Calculated properties

InGaZnO₄ quenched into the amorphous state at 3 K ps⁻¹, O atom (bonded to 2 In, 1 Ga and 1 Zn at 1.85 to 2.19 Å), melt-quench model no. 8, without defects
functional: DFT (r2SCAN)
remark: such values missed their lab check; a learned potential made the glass
¹⁷O NMR quadrupolar coupling parameter C_Q: 2.23 MHz
quadrupolar asymmetry parameter η_Q: 0.24

Ti(NH₂)I₂* → TiI₂* + NH₂* on N/Ti-terminated TiN(100)
functional: rev-vdW-DF2
remark: this method puts whole depositions too far uphill
reaction energy E_rxn, non-interacting separate adsorbates: 1.31 eV

a-InGaZnO (In:Ga:Zn = 3:1:1), Zn atom (neighbours O at 1.95, 1.99 and 2.03 Å; H at 1.63 Å; nearest metal Zn at 2.79 Å; 1.63 Å from the defect) at interstitial H (charge -1; as H on metal; nearest metals Zn at 1.6 Å, Zn at 1.7 Å, In at 2.6 Å, In at 2.7 Å and In at 3.5 Å)
functional: DFT (r2SCAN)
remark: not checked against measurements; a learned potential made the glass; usually not the lowest form at this charge; includes a lasting rearrangement of the glass; without the cell's charged background, about 0.2 eV higher per unit of positive charge; with the core hole its sign may differ
initial-state zinc 1s core-electron binding energy minus its mean value in the film without defects: 0.19 eV
initial-state Zn 1s core-level binding energy shift relative to the same atom in the defect-free structure: 0.34 eV

Au [Fm-3m], Ca on Au's site at the intrinsic stacking fault on (111)
functional: r²SCAN (VASP)
relaxation volume far from the fault: 7.3 Å^3

m-HfO₂, complex of a C-on-O substitution and an O vacancy, charge -2, on the O site with 4 Hf at 2.14 to 2.25 Å, atom: C with 4 Hf at 2.08 to 2.15 Å and 1 O at 2.63 Å, part of the defect
functional: DFT (r2SCAN)
C Bader charge q (ground state): -1.88 e

gas-phase dissociative electron attachment e⁻ + SiCpMe3 → SiMe3 + Cp⁻
functional: B2GP-PLYP-D3(BJ)//ωB97X-D3(BJ)
remark: not checked against measurements
thermochemical threshold E_th(0 K): 1.42 eV

an extra Pb atom in amorphous InGaZnO4, charge +4, Fermi level at mid-gap, mean over cells' lowest sites
functional: DFT (r2SCAN)
remark: not checked against measurements; a learned potential made the glass
solution energy with bulk lead as the reference state: -0.29 eV
solution energy (atomic Pb reference): -3.10 eV

4H-SiC, Au interstitial defect, overall spin moment 0 μB when the defect charge is +1, 1 μB when it is 0, metastable arrangement when it is +1
functional: hybrid DFT (HSE06)
remark: one charge is never the lowest (negative U)
offset ΔQ of the potential energy curve minima for charge states +1 and 0: 3.48 amu^½ Å
maximum atomic displacement between charge states +1 and 0: 0.26 Å

splitting of the Si–N linkage of Si(NH₂)₃-NHSiH₃ (a molecular model of silicon nitride) by a pair of HF molecules in aqueous media, 3 extra explicit H2O, [preassociated etchant] = 1 M, associative alternative to the lowest-energy path found
functional: r²SCAN-D4/SMD//B3LYP-D4
remark: this method missed its lab check; ωB97M-V's Si-N barriers are far below those from measured etch rates
ΔG‡(25 °C, largest rise from reactants or any earlier minimum): 46.0 kJ mol⁻¹

gas-phase dissociative ionization e⁻ + Fe(CO)4(CNMe) → Fe(CO)4 + CNMe⁺ + 2 e⁻, CNMe: methyl isocyanide
functional: PBE0-D3(BJ)//ωB97X-D3(BJ)
remark: the double hybrid and the other functionals disagree; a ground state's spin is unsure
thermochemical threshold E_th(0 K): 12.98 eV

conversion of adsorbed CH₂C(CH)C(CH₂)O and adsorbed oxygen into adsorbed CH₂C(C)C(CH₂)O and adsorbed OH on Ru(101̄1)
functional: rev-vdW-DF2
remark: this method missed its lab check
transition-state energy relative to the separately adsorbed reactants: 1.47 eV

wurtzite AlN [P63mc], interstitial W, neutral
functional: DFT-PBEsol
remark: from a small supercell, whose images affect the defect strongly
smallest eigenvalue of the on-site force-constant matrix of W: 30.3 eV/Å²
on-site IFC of W (intermediate axis): 52.1 eV/Å²
maximum principal value of the onsite force-constant tensor Φ_ii of the tungsten atom: 52.1 eV/Å²